* Mn2RhPd (Fm-3m, No. 225): r2SCAN current spin polarization 24 %, lowest Drude plasma frequency in any crystal direction 4.65 eV, intraband plasma frequency maximised over crystal directions 4.65 eV, ρλ product 15.3 10⁻¹⁶ Ω m², ρ × λ (best axis) 15.3 10⁻¹⁶ Ω m², product of bulk resistivity and mean free path along the least favourable axis 15.3 10⁻¹⁶ Ω m²
* LiMn3N (Pm-3m, No. 221): r2SCAN current spin polarization 0.0 %, lowest Drude plasma frequency in any crystal direction 2.16 eV, intraband plasma frequency maximised over crystal directions 2.16 eV, ρλ product 27.2 10⁻¹⁶ Ω m², ρ × λ (best axis) 27.2 10⁻¹⁶ Ω m², product of bulk resistivity and mean free path along the least favourable axis 27.2 10⁻¹⁶ Ω m²
* V2Fe4H (P4/mmm, No. 123): r2SCAN current spin polarization 14 %, lowest Drude plasma frequency in any crystal direction 3.69 eV, intraband plasma frequency maximised over crystal directions 4.47 eV, ρλ product 11.9 10⁻¹⁶ Ω m², ρ × λ (best axis) 10.7 10⁻¹⁶ Ω m², product of bulk resistivity and mean free path along the least favourable axis 15.3 10⁻¹⁶ Ω m²
* ZrCo3B2 (P6/mmm, No. 191): r2SCAN current spin polarization 0.0 %, lowest Drude plasma frequency in any crystal direction 2.96 eV, intraband plasma frequency maximised over crystal directions 6.75 eV, ρλ product 10.5 10⁻¹⁶ Ω m², ρ × λ (best axis) 5.0 10⁻¹⁶ Ω m², product of bulk resistivity and mean free path along the least favourable axis 23.0 10⁻¹⁶ Ω m²